Calculated properties

| crystal | case | theory | remark | result |
|---|---|---|---|---|
| aqueous cleavage of the Si-O bond of SiF3-OAs(OH)2 (a cluster model of arsenic-doped oxide) by water | associative reaction in pure water with 3 more waters included explicitly | PBE0-D3(BJ)/SMD//B3LYP-D4 | this method missed its lab check; in ωB97M-V/SMD it lies below a neighboring minimum, so is no barrier from that side | relative Gibbs energy of TS2 (hydrogen transfer, 25 °C, separated reactants as zero) 7.9 kJ mol⁻¹; relative Gibbs energy of the third transition state (hydrogen transfer, 25 °C, separated reactants = 0) 15.7 kJ mol⁻¹ |
| tantalum impurity at the CSL Σ5 (310)[001] symmetric tilt boundary in fcc rhodium | on a Rh site at a distance of 2.3 Å from the grain boundary plane, 1 solute atom per 0.91 nm² of boundary | r²SCAN | this method missed its lab check | segregation energy ΔE_seg from a bulk Rh substitutional site (negative if bound) -0.10 eV |
| Si3N4(0001) (β phase) covered by NH2 at 6.0 per nm² and NH at 6.0 per nm² | etch step (*N)2(*NH)Si(NH2) + HF(g) → (*N)2(*NH)SiF + NH3(g) (HF replacing NH2), cell area 1.50 nm² | HSE06-D3(BJ)//r2SCAN+rVV10 | r2SCAN+rVV10 missed its lab check on barriers | barrier height measured from the adsorbed state 1.12 eV; energy of the TS referenced to the separated reactants 0.40 eV; barrier for the reverse step, starting from the adsorbed products 1.60 eV |
| one cesium atom on an unsupported, defect-free hexagonal bilayer of SiO2 | - | HSE06+rVV10 on r2SCAN+rVV10 geometries | the same calculation in r2SCAN+rVV10 missed its lab check | −ΔE_ads at the most stable site, relative to the free atom 0.60 eV; relative energy of the permeation transition state (reference: isolated atom) 2.23 eV |
| aqueous cleavage of the Sn-O bond of Sn(CH3)(OH)2-OSn(OH)2CH3 (a cluster model of a tin-oxo resist) by acetic acid | extra explicit waters: 3, etchant: 1 M, path: new group binds to the metal first | r2SCAN-D4/SMD//B3LYP-D4 | this method missed its lab check; includes the metal's uptake of water; the metal may hold too few waters; forms with a further bridge, which can be much lower, were left out | free energy of the pre-reaction complex with respect to the isolated reactants at 25 °C -15.0 kJ mol⁻¹; free energy at 25 °C of the intermediate with the bond unbroken and a new non-aqua ligand on the metal centre, relative to the isolated reactants -36.9 kJ mol⁻¹; Gibbs free energy change from the separated reactants to the product complex at 25 °C -24.9 kJ mol⁻¹ |
| the gas-phase ion-pair formation e⁻ + [ZnF2]2 → ZnF2⁺ + ZnF2⁻ + e⁻ | - | ωB97M-V//ωB97X-D3(BJ) | not checked against measurements | 0 K thermochemical threshold energy 14.05 eV |
| a-InGaZnO4 obtained at a quenching rate of 3 K ps⁻¹ | O atom (bonded to 1 In, 1 Ga and 2 Zn at 1.82 to 2.38 Å), pristine structure from quench run 3 | HSE06 on r2SCAN geometries | such values missed their lab check; a learned potential made the glass | ¹⁷O C_Q -3.56 MHz |
| W(110) (clean surface) | Mo(CO)6 adsorbed on a full inhibitor layer of 3-hexyne (bound by hexyne → C6H9* + ½ H2; 3.4 per nm²), less one molecule per cell,, 1.48 nm² periodic slab, gas held at 10 Pa | transition-state theory on r2SCAN+rVV10 | not checked against measurements; the adsorbed molecule has taken so much charge that it has all but reacted; with estimated vibrations | log10(equilibrium coverage) of the molecularly adsorbed species at 250 °C, as a fraction of sites and with reactions neglected 0.0 |